Simulation summary

IrPdGe2 (P21) / DFT (PBEsol) / average of the 13 shortest interatomic distances from the Ir site: 2.819 Å